[HSE06+D3] BiCsMg2Te (No. 62): computed band gap E_g = 1.5 eV
[DFT-HSE06] Cd5OS4 (No. 119): computed band gap E_g = 1.7 eV
[DFT-r2SCAN] Ca4Sb3Y (No. 162): computed band gap E_g = 0.0 eV
[DFT-HSE06] As2O8Sr5 (No. 31): computed band gap E_g = 4.3 eV
[DFT-HSE06] BeF48Mn16Sr7 (No. 8): computed band gap E_g = 4.6 eV
[DFT-HSE06] Al4CsLiSb2Te4 (No. 1): computed band gap E_g = 1.9 eV
[DFT-HSE06] Be2ISb (No. 33): computed band gap E_g = 2.5 eV
[DFT-HSE06] RaLa2O4 (Pnma): computed band gap E_g = 4.7 eV
[DFT-r2SCAN] La2O5 (No. 12), ISPIN = 1: computed band gap E_g = 3.8 eV
[DFT-HSE06] CaCu2Se4Si (No. 121): computed band gap E_g = 2.4 eV
[DFT-HSE06] As2SiTe4 (No. 84): computed band gap E_g = 1.1 eV
[DFT-HSE06] CuKO (No. 73): computed band gap E_g = 3.4 eV